BeLa3LuS7 [P63, hexagonal], P_{S} (site 1 of 3), on 1 of 14 sublattice sites by PBEsol+SOC (remark: doubtful) => net spin magnetic moment per cell 0.989 Bohr magnetons